[r2SCAN] Ba2AuAs in R3m: density = 5.944 g/cm³, mean distance to the nearest neighbour = 3.299 Å, lattice constant a = 4.711 Å, lattice constant c = 23.83 Å, shortest distance from Au to another atom = 3.493 Å